Ga2Ge2La in No. 164; DFT-HSE06; volume 23 Å³/atom
EuGa3La2 in No. 123; DFT-PBEsol; volume 25 Å³/atom